According to SevenNet-0 (machine-learned potential), CsSc3Au2Te6 (C2/m) (+1.5% uniaxial strain along [010]) has a total energy per atom referenced to zero strain of 0.722 meV per atom and a tension-positive uniaxial stress of 0.492 GPa.

At the PET-OMat-S (machine-learned potential) level, 4H-Cu (P63/mmc) (+0.5% uniaxial strain along [11-20]) shows a total energy per atom referenced to zero strain of 0.120 meV per atom and a tension-positive uniaxial stress of 0.655 GPa.